compound  symmetry  case  theory  remark  result
Fe4Co2SiGe  P-4m2, No. 115  -  PBEsol+DMFT  -  maximum long-time d-shell magnetic moment in the paramagnetic phase 2.448 Bohr magnetons; largest instantaneous d-electron local moment 2.675 Bohr magnetons
TiFePt2  -  (100) film, about 8 Å thick ({110} on the underlying tetragonal axes), with Mn for the outermost Fe  DFT (PBEsol)  doubtful  nearest-neighbor distance averaged over all atoms 2.636 Å; vertical distance between the top and bottom atoms 6.359 Å; substituent–host NN distance in the slab 2.681 Å
CdIn2SnAsP3  Cm, No. 8  -  DFT (PBEsol)  -  Hill shear modulus 29.69 GPa; E_Hill 76.95 GPa; excess enthalpy over a mechanical mixture of I-42m CdIn2SnAs4 and I-42m CdIn2SnP4 2.777 meV/atom; Voigt-Reuss-Hill Poisson ratio ν_VRH 0.296; polycrystalline longitudinal sound velocity 4.513 km s⁻¹; polycrystalline shear wave velocity 2.429 km s⁻¹
Co4NiSi10  I4/mmm, No. 139  Ir incorporated on the Co sublattice (site 2 of 2), 12.5% Ir  DFT (r2SCAN)  -  lattice parameter a 3.786 Å; c-axis length 26.85 Å; average distance from the dopant site to its 8 nearest neighbors 2.430 Å; relative variation of the volume per atom 2.110 %